| Formula | Symmetry | System | Theory | Result |
|---|---|---|---|---|
| AlZr4N3 | P6_3/mmc | (10-10) face, terminated by Al (out of AlZr2N2), with 2 Zr (out of Zr4N2), 2 N (out of AlZr2N2), AlZr2 (out of AlZr2N2), Zr2N2 (out of Zr4N2), Zr2N2 (out of AlZr2N2) and AlZr2N2 beneath | r2SCAN | work function 3.08 eV |
| In3AsP2 | Cc | interstitial H | DD-RSH-CAM | transition level above valence band (+1/0) 1.12 eV; transition level below conduction band (+1/0) 0.00 eV |